Calculated properties

When an O atom (neighbours Ga at 1.96 Å (which has 4 O), Zn at 2.04 Å (4 O), Zn at 2.05 Å (4 O), In at 2.12 Å (5 O); 2.32 Å from the defect) at an O vacancy (charge +2; the missing O was bonded to 2 In and 1 Zn; nearest metals Zn at 2.0 Å, In at 2.5 Å, In at 2.6 Å, Zn at 2.8 Å and Zn at 3.0 Å) in amorphous InGaZnO4 (cooled at 270 K/ps) is calculated with HSE06 ΔSCF on r2SCAN geometries (remark: not checked against measurements; a learned potential made the glass; includes a lasting rearrangement of the glass; without the cell's charged background, about 0.2 eV higher per unit of positive charge), the XPS chemical shift ΔEb of the O 1s level relative to its mean in the defect-free film is 0.79 eV.
When LaAg2 intermetallic [Imma, no. 74] (r²SCAN geometry, a < b < c setting) is calculated with r2SCAN with spin–orbit coupling, the ⟨vF⟩ is 4.57 ×10⁵ m/s.
We ran harmonic transition-state theory on optB88-vdW//rev-vdW-DF2 on the reaction CH3F(a) → CH3(a) + F(a) on IrSi(011), Si termination, b < a < c axis convention (remark: the same calculation in rev-vdW-DF2 missed its lab check on barriers; a structure isn't fully relaxed) and found that its log10(k1/s⁻¹), forward step, T = 200 °C is 8.9, its log10(k1/s⁻¹), forward step, T = 300 °C is 9.6, its log10(k1/s⁻¹), forward step, T = 400 °C is 10.0, its base-10 logarithm of the per-site reverse rate constant in s⁻¹ at 300 °C and unit coverages is -13.0 and its log10 of the reactive sticking coefficient at 300 °C is -2.3.
We ran B2GP-PLYP-D3(BJ)//ωB97X-D3(BJ) on the gas-phase dissociative ionization e⁻ + ZrCl3(Me-amd) → ZrCl2(Me-amd)⁺ + Cl + 2 e⁻ (Me-amd: N,N'-dimethylacetamidinato) (remark: not checked against measurements) and found that its thermodynamic threshold (T = 0 K) is 10.60 eV.